| compound | space group | theory | result |
|---|---|---|---|
| tetragonal BaGaGePt2 | I4mm | r2SCAN | mean Bader basin volume (Ba) 25.7 Å³; mean Bader basin volume (Pt) 23.9 Å³; mean Bader basin volume (Ga) 17.5 Å³; mean Bader basin volume (Ge) 19.4 Å³ |
| orthorhombic NiScZn4 | Pmma | r2SCAN | mean Bader basin volume (Sc) 12.0 Å³; mean Bader basin volume (Ni) 14.8 Å³; mean Bader basin volume (Zn) 15.8 Å³ |
| rhombohedral Li4Se8UY3 | R-3m | r2SCAN | mean Bader basin volume (Li) 4.1 Å³; mean Bader basin volume (Y) 15.1 Å³; mean Bader basin volume (U) 21.8 Å³; mean Bader basin volume (Se) 36.8 Å³ |
| tetragonal Cu2Te4W | P-42m | r2SCAN+rVV10 | mean Bader basin volume (Cu) 15.4 Å³; mean Bader basin volume (W) 18.4 Å³; mean Bader basin volume (Te) 37.3 Å³ |
| trigonal Ba3O9Ru2Sr | P-3m1 | r2SCAN | mean Bader basin volume (Ba) 22.9 Å³; mean Bader basin volume (Sr) 14.6 Å³; mean Bader basin volume (Ru) 9.8 Å³; mean Bader basin volume (O) 13.1 Å³ |
| monoclinic (NH4)2Pt(C2O4)2·2H2O | P21/c | r2SCAN+rVV10 | mean Bader basin volume (N) 15.2 Å³; mean Bader basin volume (H) 2.4 Å³; mean Bader basin volume (Pt) 22.2 Å³; mean Bader basin volume (C) 4.7 Å³; mean Bader basin volume (O) 16.2 Å³ |
| orthorhombic Ba2BiTe | Cmcm | r2SCAN+rVV10 | mean Bader basin volume (Ba) 30.7 Å³; mean Bader basin volume (Bi) 52.1 Å³; mean Bader basin volume (Te) 57.4 Å³ |
| orthorhombic AuCs2PS4 | Pbcm | r2SCAN+rVV10 | mean Bader basin volume (Cs) 37.6 Å³; mean Bader basin volume (Au) 31.4 Å³; mean Bader basin volume (P) 10.2 Å³; mean Bader basin volume (S) 31.2 Å³ |